PET-OMAD-S (machine-learned potential) run on (110) VTaC2 surface [#123], 6.5 Å film finished: surface energy σ = 1.48 J/m2
DFT-PBE run on Pb2SSe [P4/mmm], (110) surface, 12.2 Å film finished: electron affinity = 3.32 eV